First-principles data

crystal; space group; method; result
KFeTc2O8; C2/m; r²SCAN+U; "site moments (Fe) 3.44 μB; site moments (Tc) -0.19 μB"
La₆Ag₂N (lanthanum silver nitride); P2₁/c; r2SCAN; "electrons per atom (filled shells, La 5d) 2.1; band centre from the Fermi level (filled shells, La 5d) -1.31 eV; electrons per atom (filled shells, La 4f) 0.1; band centre from the Fermi level (filled shells, La 4f) -1.51 eV; electrons per atom (filled shells, Ag 4d) 9.7; band centre from the Fermi level (filled shells, Ag 4d) -5.25 eV"
TaCo2Au; P4/mmm; r2SCAN; net moment 0.00 μB per atom
RbCr3F9; P6/mmm; r²SCAN+U; "states at the Fermi level per eV per atom of its element (Cr 3d) 0.35; states at the Fermi level per eV per atom of its element (F 2p) 0.016"
ZrRh4Al5; P4/mmm; r2SCAN; "nearest neighbours (Rh–Al) 2.57 Å; nearest neighbours (Zr–Al) 2.98 Å"
Ba-Zn-Bi compound Ba₃Zn₂Bi₄; C2/m; r²SCAN+rVV10; "electrons per atom (filled shells, Ba 5p) 6.0; band centre from the Fermi level (filled shells, Ba 5p) -14.12 eV; electrons per atom (filled shells, Zn 3d) 10; band centre from the Fermi level (filled shells, Zn 3d) -7.52 eV; electrons per atom (filled shells, Bi 6s) 1.9; band centre from the Fermi level (filled shells, Bi 6s) -10.81 eV"
K2CaZn2O4; C2/m; r2SCAN; "mean Bader charge (K) 0.83 e; mean Bader charge (Ca) 1.53 e; mean Bader charge (Zn) 1.15 e; mean Bader charge (O) -1.37 e"
La₃Al₄Ge₆ (lanthanum aluminum germanide); P3̄m1; r2SCAN; "permittivity at 633 nm (ε1) 6.4; permittivity at 633 nm (ε2) 14"
beta-Ni₂As₂O₇; -; r²SCAN+U; "mean Bader charge (Ni) 1.42 e; mean Bader charge (As) 2.90 e; mean Bader charge (O) -1.24 e"
Rb₂VAs₂ (rubidium vanadium arsenide); Ibam; r²SCAN+rVV10 shifted to the HSE06 gap; "refractive index at long wavelengths 3.21; electronic permittivity 10.3; refractive index at 589 nm 2.98; birefringence at long wavelengths 2.168; birefringence at 589 nm 1.213; onset of direct absorption at 1 per μm 0.82 eV"
Ag₂Au₅Sb (silver gold antimonide); Cmmm; r2SCAN; "electrons per atom (filled shells, Ag 4d) 9.9; band centre from the Fermi level (filled shells, Ag 4d) -4.59 eV; electrons per atom (filled shells, Au 5d) 9.8; band centre from the Fermi level (filled shells, Au 5d) -4.34 eV; electrons per atom (filled shells, Sb 5s) 1.9; band centre from the Fermi level (filled shells, Sb 5s) -9.33 eV"
SrFe₃Ge₂ (strontium iron germanide); P6₃/mmc; r2SCAN; "reflectance (450 nm) 41 %; reflectance (550 nm) 45 %; reflectance (633 nm) 55 %; reflectance (650 nm) 56 %"
CaH₄P₂O₈; P1̄; r2SCAN; "mean Bader charge (Ca) 1.68 e; mean Bader charge (H) 0.66 e; mean Bader charge (P) 3.87 e; mean Bader charge (O) -1.51 e"
Ca3Cu4Zn2; C2/m; r2SCAN; "mean Bader charge (Ca) 1.34 e; mean Bader charge (Cu) -0.77 e; mean Bader charge (Zn) -0.47 e"
Y-Ni-Al compound YNi₂Al; P6₃/mmc; r2SCAN; "interband ε2 (0.5 eV) 57; interband ε2 (0.75 eV) 34; interband ε2 (1 eV) 18; interband ε2 (1.25 eV) 15; interband ε2 (1.5 eV) 16; interband ε2 (2 eV) 15"
MgMnV₂O₆ (magnesium manganese vanadium oxide); Cm; HSE06; "sizes of the largest moments within atomic spheres (Mn) 3.98 μB; sizes of the largest moments within atomic spheres (V) 0.80 μB"